Calculated properties

GeSnO$_4$ [C2]
functional: optB88-vdW
harmonic average of the effective mass of holes over crystal directions: 4.481 m_0